{"formula": "trigonal As2 O6 Sn1 Tl2", "sg": "P-3m1", "case": "Sn-119 Moessbauer spectrometry", "xc": "r²SCAN+rVV10", "isomer shift against CaSnO3 or SnO2 (Sn) [mm/s]": 0.14, "quadrupole splitting (Sn) [mm/s]": -0.13, "field gradient Vzz (Sn) [×10²¹ V/m²]": 1.52, "field gradient's asymmetry (Sn)": 0.00}
{"formula": "tetragonal Ac2 Au4 Si3 Zn1", "sg": "P-4m2", "xc": "DFT (r2SCAN)", "volume [Å³/atom]": 20.8}
{"formula": "cubic B1 Fr1 H4", "sg": "F-43m", "xc": "hybrid DFT (HSE06)", "calculated band gap [eV]": 6.79}
{"formula": "trigonal F9 Na1 Pb2 Rb3", "sg": "P-3m1", "xc": "DFT (r2SCAN)", "wavelength (dip in reflectance) [nm]": 510, "reflectance (dip in reflectance) [%]": 3}
{"formula": "clinopyroxene NaScGe2O6", "xc": "DFT (r2SCAN)", "elastic constant (C11) [GPa]": 152, "elastic constant (C12) [GPa]": 60.4, "elastic constant (C13) [GPa]": 41.9, "elastic constant (C22) [GPa]": 133, "elastic constant (C23) [GPa]": 47.8, "elastic constant (C33) [GPa]": 201}
{"formula": "monoclinic Au1 Bi2 In6", "sg": "P2/m", "xc": "r²SCAN+rVV10", "states at Fermi level with spin-orbit coupling [per eV per atom]": 0.38}
{"formula": "LaMg4In2", "sg": "P42/mnm", "xc": "DFT (r2SCAN)", "mean Bader basin volume (La) [Å³]": 27.3, "mean Bader basin volume (Mg) [Å³]": 11.3, "mean Bader basin volume (In) [Å³]": 52.6}
{"formula": "monoclinic O12 Rh1 Ru2 Sr6", "sg": "C2/m", "xc": "DFT (r2SCAN)", "energy of formation [eV/atom]": -2.33}